- NaN₃(01-12) [R-3m] on top of Zr₃GeO₈(001) [I-42m]: r2SCAN+rVV10 work of interfacial separation 0.69 J/m², closest atomic contact across the interface 2.25 Å, interface dipole barrier -1.64 eV
- Fd-3m LaPt2(110) on Cc Ga2Se3(010): r2SCAN+rVV10 (remark: this method failed a lab check: work of separation) work of interfacial separation 2.06 J/m²
- LiYF₄(112) (scheelite type)/TiN(001) interface: r2SCAN+rVV10 (remark: this method failed a lab check: a work of adhesion's change between two substrates) work of separation (WoS) 0.64 J/m², work of adhesion (capped at twice the metal surface energy) 0.64 J/m², Young's contact angle 130 degrees
- Pnma MoO3(100) on P-3m1 La2O2Se(0001): r2SCAN+rVV10 work of interfacial separation 0.49 J/m², closest atomic contact across the interface 2.72 Å, interface dipole barrier 1.44 eV